DFT results

compound; symmetry; functional; result
Sc2HfRh3Si3; Amm2; DFT (r2SCAN); "quadrupole coupling size (Hf) 222 MHz; highest NQR line (Hf) 47.5 MHz"
In2Pd2Sr; C2/m, monoclinic; DFT (r2SCAN); "permittivity at 633 nm (ε1) -11; permittivity at 633 nm (ε2) 13"
AlHf2Ni4Si3; P-4m2, tetragonal; DFT (r2SCAN); "interband ε2 (0.5 eV) 50; interband ε2 (0.75 eV) 32; interband ε2 (1 eV) 28; interband ε2 (1.25 eV) 20; interband ε2 (1.5 eV) 16; interband ε2 (2 eV) 14"
SrCaNi10; Pmmm; DFT (r2SCAN); "mean Bader basin volume (Sr) 16.0 Å³; mean Bader basin volume (Ca) 12.2 Å³; mean Bader basin volume (Ni) 13.7 Å³"
BaIn5Ni2; Immm, orthorhombic; DFT (r2SCAN); "field gradient Vzz (Ba) 6.18 ×10²¹ V/m²; field gradient's asymmetry (Ba) 0.03; quadrupole coupling size (Ba) 35.3 MHz; highest NQR line (Ba) 17.6 MHz; field gradient Vzz (Ni) -0.51 ×10²¹ V/m²; field gradient's asymmetry (Ni) 0.70"
B4Mn3MoV2; Amm2, orthorhombic; DFT (r2SCAN); "shear modulus 190 GPa; Young's modulus 446 GPa; Poisson ratio 0.18; density 6.93 g/cm³; hydrostatic bulk modulus 229 GPa; universal anisotropy index 0.19"
Heusler HfRu2Sn; Fm-3m, cubic; DFT (r2SCAN); "permittivity at 633 nm (ε1) 22; permittivity at 633 nm (ε2) 23"
Ti3TaSe8; R-3m; r²SCAN+rVV10; "reflectance (450 nm) 24 %; reflectance (550 nm) 29 %; reflectance (633 nm) 45 %; reflectance (650 nm) 46 %"